formula & space group & method & cell volume per atom [A^3/atom] \\
\hline
aragonite-type PrBO$_3$ & - & r²SCAN & 12.0 \\
Fe21Al2B6 & Fm-3m & r²SCAN & 10.5 \\
V$_2$TaC & P4/nmm & r²SCAN & 12.6 \\
HfSrP$_2$ & I$\bar{4}$2d & r²SCAN & 27.9 \\